DFT results

crystal  space group  case  method  remark  ΔE_sub [eV]
Ti₃Sn  Pm3̄m  Cd on the Sn site (Cd_Sn), site fraction 1/8  DFT (LDA)  doubtful: it includes the strain energy of another functional's geometry  0.93
Na₂NiH₄  I4/mmm  Zn on the Ni site (Zn_Ni), site fraction 1/9  DFT-PBEsol  -  0.86
Mg₂ScPd₂  P3̄m1  Ag on the Mg site (Ag_Mg), site fraction 1/12  SevenNet-l3i5 (machine-learned potential)  -  0.27
Cs₂Li₂TiO₄  P1̄  N on the O site (N_O) (site 2 of 4), site fraction 1/16  DFT-HSE06  -  5.41